DFT results

| Compound | Symmetry | Method | Cell volume per atom [Å^3/atom] |
|---|---|---|---|
| Zr4Si4Te2SeS | Aem2, no. 39 | DFT-PBEsol | 19.3 |